First-principles data

formula & symmetry & case & theory & remark & result \\
\hline
a 2-atom Zn cluster on bare GaAs(110) & - & unreacted with the surface & HSE06+D3(BJ)//r2SCAN+rVV10 & the same calculation in r2SCAN+rVV10 missed its lab check & E$_{upright}$/heaped − E$_{flat}$ 0.36 eV \\
aqueous cleavage of the Si-H bond of Si-H at a corner of a ten-atom cage cut from silicon and capped with H, as on a (111) face (a cluster model of silicon) by OH⁻ with N(CH3)4⁺ & - & associative route in 1 M pre-associated etchant with 3 extra explicit solvent waters, an alternative to the lowest-lying route located & ωB97M-V/C-PCM//B3LYP-D4 & this method missed its lab check & effective activation Gibbs energy at 25 °C (maximum rise above the lowest preceding minimum, reactants included) 78.8 kJ mol⁻¹ \\
SiO$_{2}$/4H-SiC(1-100) stack & - & O atom (bonded to 2 Si at 1.61 to 1.62 Å with an angle of 146°; 5.2 Å from the defect's centre; 6.0 Å into the amorphous SiO2 from the other interface) at an O vacancy (charge 0; 4.6 Å into the amorphous SiO2 from the interface) in a stack & r2SCAN ΔSCF on HSE06 geometries & atoms' shifts narrowly missed their lab check; one small model of the interface & O 1s XPS peak shift toward higher binding energy from the average position inside the amorphous SiO$_{2}$ before the defect is introduced 0.02 eV \\
the reaction Al(C2H5)3* + RuCl2(CO)3* → Al(C2H5)3Cl* + RuCl(CO)3* on Al/Ru-terminated RuAl(110) & - & - & RPBE//rev-vdW-DF2 & this method puts whole depositions too far uphill; a bond is so stretched that an adsorbate may be little more than its pieces & reaction energy for separately adsorbed reactants and products 0.08 eV \\
wurtzite gallium nitride & P6$_{3}$mc, no. 186 & (Mg$_{Ga}$ + P$_{N}$) complex, charge 0, spin 1/2, about C3v symmetry, nucleus: Ga with 4 N at 1.93 to 1.98 Å, 4.92 Å from the atom with the most spin, mean of 3 alike & PBEsol on HSE06 geometries & - & ⁶⁹Ga quadrupole coupling constant 8.63 MHz; net spin within the atom's Voronoi cell 0.005 electrons \\
vapor-phase ligand metathesis of TiH$_{3}$F with BH$_{3}$ giving TiH$_{4}$ and BH$_{2}$F & - & - & CCSD(T)//ωB97X-D3(BJ) & not checked against measurements & 298 K reaction enthalpy 99.4 kJ mol⁻¹ \\
BP (F-43m) with Se on 6.25% of the P sites (2.7×10²¹ cm⁻³) & - & periodic array of neutral dopants, at the undoped r2SCAN lattice, no spin-orbit coupling & r2SCAN meta-GGA & not checked against measurements & shift of the valence band maximum on doping, referenced to the host atomic cores -0.141 eV; unfolded weight at the valence band edge E$_{v}$ 99 %; Se contribution to the valence band maximum 2.9 %; CBM shift upon doping, with host-core alignment -0.157 eV; retained spectral weight at the conduction band minimum (CBM) 96 %; Se contribution to the conduction band minimum 6.2 % \\
ZrO$_{2}$, polar orthorhombic Pca21 structure, O sublattice 3.12% vacant with no charge compensation & - & (001) film, 0% biaxial strain, Zr$_{32}$O$_{62}$ supercell, uniform polarization reversal via the tetragonal phase & r2SCAN+rVV10 & - & average volume per cation in the transition-state structure 33.95 Å³; computed bandgap energy (at the transition state) 1.33 eV \\